First-principles data

r²SCAN+rVV10 run on UTlRb2Te4 (P2/m) finished: minimum uranium–tellurium bond distance d_min = 2.99 Å, minimum thallium–tellurium bond distance d_min = 3.27 Å, minimum rubidium–tellurium bond distance d_min = 3.54 Å
r2SCAN meta-GGA run on PdPu (Pnma) finished: Pd–Pd nearest-neighbor distance = 2.89 Å, minimum plutonium–palladium bond distance d_min = 3.01 Å
r2SCAN meta-GGA run on In2PtSc3 (Cmmm) finished: minimum scandium–platinum bond distance d_min = 2.71 Å, minimum scandium–indium bond distance d_min = 2.96 Å
r2SCAN meta-GGA run on Zn11In (I41/amd) finished: Zn–Zn nearest-neighbor distance = 2.54 Å, minimum zinc–indium bond distance d_min = 3.25 Å